## zinc manganese fluoride Zn2MnF6 (space group #146)
HSE results
theoretical direct band gap: 4.08 eV

## silver molybdenum bromide Ag3MoBr8 (space group #21)
r2SCAN+U+rVV10 results
site-projected magnetic moment of Mo: 2.26 μ_B

## Y-Pd-Al compound YPd2Al (space group #194)
r²SCAN results
400–700 nm absorption cross section per volume of a sphere in water in the small-particle limit: 29 μm²/μm³
700–1350 nm absorption cross section per volume of a sphere in water in the small-particle limit: 4.2 μm²/μm³

## Li3MnTeO6 (space group #5)
r2SCAN+U results
spacing between the uppermost valence band and the next one of like spin: 0.89 eV